First-principles data

When TiRhZn (space group P-3m1) is calculated with phonons alone in r²SCAN, at 300 K, the conduction-electron mean free path at room temperature calculated with r2SCAN plus any correction for spin-orbit interaction is 5.1 nm and the resistivity due to electron-phonon scattering at room temperature is 42.90 μΩ-cm.
We ran the Boltzmann equation for a metal (on r²SCAN's electron-phonon coupling, with PBEsol's spin-orbit correction) on Hf<sub>4</sub>AlP (space group I422) and found that its conduction-electron mean free path at room temperature calculated with r2SCAN plus any correction for spin-orbit interaction is 9.7 nm, its resistivity due to electron-phonon scattering at room temperature is 32.18 μΩ-cm, its r2SCAN resistivity of a square wire of width 8 nm at room temperature, including any spin-orbit correction is 40.3 μΩ-cm, its electron transport relaxation time τ<sub>tr</sub> at room temperature (Drude model, r2SCAN, incl. any SOC correction) is 19.3 fs, its resistivity along the most resistive direction divided by that along the least resistive (r²SCAN, any spin-orbit correction included) is 1.56 and its lowest principal value of ρ<sub>e</sub>-ph at room temperature from r2SCAN with any correction for spin-orbit interaction is 24.50 μΩ-cm.
We ran the Boltzmann equation for a metal (on r²SCAN's electron-phonon coupling, with PBEsol's spin-orbit correction) on Ni<sub>2</sub>SbTe (space group P-6m2) and found that its conduction-electron mean free path at room temperature calculated with r2SCAN plus any correction for spin-orbit interaction is 7.4 nm, its resistivity due to electron-phonon scattering at room temperature is 15.83 μΩ-cm, its r2SCAN resistivity of a square wire of width 8 nm at room temperature, including any spin-orbit correction is 28.2 μΩ-cm, its electron transport relaxation time τ<sub>tr</sub> at room temperature (Drude model, r2SCAN, incl. any SOC correction) is 11.0 fs, its resistivity along the most resistive direction divided by that along the least resistive (r²SCAN, any spin-orbit correction included) is 1.17 and its lowest principal value of ρ<sub>e</sub>-ph at room temperature from r2SCAN with any correction for spin-orbit interaction is 15.04 μΩ-cm.
We ran phonons alone in r²SCAN, at 300 K on ZrNbNi6 (space group P-6m2) and found that its conduction-electron mean free path at room temperature calculated with r2SCAN plus any correction for spin-orbit interaction is 9.2 nm and its resistivity due to electron-phonon scattering at room temperature is 33.20 μΩ-cm.
When SrAuIn<sub>3</sub> (space group I4mm) is calculated with the Boltzmann equation for a metal (on r²SCAN's electron-phonon coupling, with PBEsol's spin-orbit correction), the conduction-electron mean free path at room temperature calculated with r2SCAN plus any correction for spin-orbit interaction is 9.2 nm, the resistivity due to electron-phonon scattering at room temperature is 16.93 μΩ-cm, the r2SCAN resistivity of a square wire of width 8 nm at room temperature, including any spin-orbit correction is 31.5 μΩ-cm, the electron transport relaxation time τ<sub>tr</sub> at room temperature (Drude model, r2SCAN, incl. any SOC correction) is 9.7 fs, the resistivity along the most resistive direction divided by that along the least resistive (r²SCAN, any spin-orbit correction included) is 1.25 and the lowest principal value of ρ<sub>e</sub>-ph at room temperature from r2SCAN with any correction for spin-orbit interaction is 15.79 μΩ-cm.
We ran the Boltzmann equation for a metal (on r²SCAN's electron-phonon coupling, with PBEsol's spin-orbit correction) on Hf<sub>2</sub>ZnN (space group Cmcm) and found that its conduction-electron mean free path at room temperature calculated with r2SCAN plus any correction for spin-orbit interaction is 3.6 nm, its intrinsic (phonon-limited) resistivity ρ<sub>e</sub>-ph at room temperature (r²SCAN plus SOC correction, if any) is 65.40 μΩ-cm, its r2SCAN resistivity of a square wire of width 8 nm at room temperature, including any spin-orbit correction is 50.2 μΩ-cm, its electron transport relaxation time τ<sub>tr</sub> at room temperature (Drude model, r2SCAN, incl. any SOC correction) is 6.6 fs, its resistivity along the most resistive direction divided by that along the least resistive (r²SCAN, any spin-orbit correction included) is 2.26 and its lowest principal value of ρ<sub>e</sub>-ph at room temperature from r2SCAN with any correction for spin-orbit interaction is 42.13 μΩ-cm.
We ran the Boltzmann equation for a metal (on r²SCAN's electron-phonon coupling, with PBEsol's spin-orbit correction) on CrSi2-type TaGe<sub>2</sub> and found that its conduction-electron mean free path at room temperature calculated with r2SCAN plus any correction for spin-orbit interaction is 5.5 nm, its resistivity due to electron-phonon scattering at room temperature is 43.52 μΩ-cm, its r2SCAN resistivity of a square wire of width 8 nm at room temperature, including any spin-orbit correction is 56.6 μΩ-cm, its electron transport relaxation time τ<sub>tr</sub> at room temperature (Drude model, r2SCAN, incl. any SOC correction) is 7.8 fs, its resistivity along the most resistive direction divided by that along the least resistive (r²SCAN, any spin-orbit correction included) is 1.08 and its lowest principal value of ρ<sub>e</sub>-ph at room temperature from r2SCAN with any correction for spin-orbit interaction is 41.33 μΩ-cm. In the lab, TaGe2 (P6222) shows a resistivity of 70.5 μΩ cm (298 K).
When BaCd (space group Pm-3m) is calculated with phonons alone in r²SCAN, at 300 K, the conduction-electron mean free path at room temperature calculated with r2SCAN plus any correction for spin-orbit interaction is 6.3 nm and the resistivity due to electron-phonon scattering at room temperature is 26.56 μΩ-cm.